Calculated properties

r2SCAN on HSE06 geometries run on wurtzite AlN (space group P63mc, #186), N-site vacancy complexed with a Sc dopant on an Al site (V_N–Sc_Al), charge -2, spin 1/2, about C1 symmetry, nucleus: N with 4 Al at 1.86 to 1.97 Å, 3.53 Å from the atom with the most spin (remark: the sign means little, as η is near 1) finished: CQ(¹⁴N) = -0.23 MHz